| compound | symmetry | system | theory | remark | result | experiment |
|---|---|---|---|---|---|---|
| SnZrO3 | Pm-3m, No. 221 | - | SCAN | - | computed direct band gap 2.078 eV | - |
| rock-salt PbTe | Fm-3m | +2.4% uniaxial strain along [001], other dimensions held | DFT-PBEsol | doubtful | average ε_∞ 30.04; directionally averaged long-wavelength refractive index 5.481 | unstrained PbTe (Fm-3m): refractive index 5.48 (at 18520 nm); unstrained PbTe (cubic, Fm-3m): electronic permittivity 33 |
| AlTaO4 | C2/c | +1.5% biaxial strain in the (001) plane | DFT-PBEsol | - | E_strain 2.001 meV/atom; half-trace of the in-plane stress tensor (compression negative) 2.066 GPa | - |
| Sr2TiPbO6 | Fm-3m, No. 225 | - | MACE-MPA-0+D3(BJ) (machine-learned potential) | - | lowest ω_opt(Γ) (< 0 if imaginary) -174.0 cm^-1 | - |